Simulation summary

hexagonal NiSe / WC / N(E) within ~0.2 eV of EF 0.646 states/eV per atom / mean magnitude of the group velocity on the Fermi surface 4.085 10⁵ m/s
V₂Se₅ (vanadium selenide) in Cmmm, No. 65 / DFT (PBEsol) (remark: doubtful) / N(E) within ~0.2 eV of EF 0.480 states/eV per atom / spin polarisation near the Fermi level 1.44 %
ordered Ta₀.₂₅Nb₀.₇₅N in R-3m, No. 166, external pressure of 4 GPa / DFT (PBE) / N(E) within ~0.2 eV of EF 0.450 states/eV per atom
Mn₂Co₂N (manganese cobalt nitride) in Cmmm, No. 65, uniaxially strained by +1% along [100] / DFT (PBE) / N(E) within ~0.2 eV of EF 0.730 states/eV per atom / largest local spin magnetic moment μ_spin 2.514 Bohr magnetons / E_strain 0.572 meV atom⁻¹ / applied uniaxial stress (σ > 0 for tension) 1.605 GPa
GaAlNAs in P3m1, on the lattice of GaAlNP / SCAN / N(E) within ~0.2 eV of EF 0.080 states/eV per atom
Co-Ag-Ga compound CoAgGa₂ in Amm2, No. 38 / DFT (LDA) / N(E) within ~0.2 eV of EF 0.500 states/eV per atom / mean magnitude of the group velocity on the Fermi surface 5.207 10⁵ m/s
Pd₂Ni₂GeSi in P-6m2, No. 187 / DFT (LDA) / N(E) within ~0.2 eV of EF 0.560 states/eV per atom
HfZrTiS6 in P3m1 / DFT (r2SCAN) / N(E) within ~0.2 eV of EF 0.256 states/eV per atom
CuZnO2 in P3m1 / PBE+D3(BJ) / N(E) within ~0.2 eV of EF 0.689 states/eV per atom / mean magnitude of the group velocity on the Fermi surface 2.081 10⁵ m/s
AuNiO₂ (gold nickel oxide) in P6₃/mmc, No. 194 / DFT (PBEsol) / N(E) within ~0.2 eV of EF 0.570 states/eV per atom / spin polarisation near the Fermi level 53.43 % / largest local spin magnetic moment μ_spin 0.556 Bohr magnetons
Au₄PbSiP₂Bi₂ in Amm2, No. 38 / rSCAN / N(E) within ~0.2 eV of EF 0.328 states/eV per atom
ReSSe in P-6m2 / DFT (PBE) / N(E) within ~0.2 eV of EF 0.818 states/eV per atom
Au in Fm-3m, at 4 GPa / PBE+D3(BJ) / N(E) within ~0.2 eV of EF 0.281 states/eV per atom / mean magnitude of the group velocity on the Fermi surface 13.54 10⁵ m/s
IrCoNi2Si4 in Pm, +1.2% biaxial strain in the (001) plane / DFT (PBE) / N(E) within ~0.2 eV of EF 0.368 states/eV per atom / E_strain 3.385 meV atom⁻¹ / average in-plane normal stress (+ tensile, − compressive) 3.504 GPa
Zr-Y-Ag compound ZrYAg₆ in R-3m, No. 166 / DFT (PBEsol) / N(E) within ~0.2 eV of EF 0.771 states/eV per atom
Au-Cu-In compound Au₂CuIn in P4/mmm, No. 123, +3% biaxial strain parallel to (001), zero out-of-plane strain / DFT (PBE) / N(E) within ~0.2 eV of EF 0.307 states/eV per atom / mean magnitude of the group velocity on the Fermi surface 11.13 10⁵ m/s / average in-plane normal stress (+ tensile, − compressive) 5.405 GPa